## CdHgZn2S4 in P3m1, (11-20) surface, 7.9 Å film
HSE06@PBE results
calculated smallest direct gap: 2.781 eV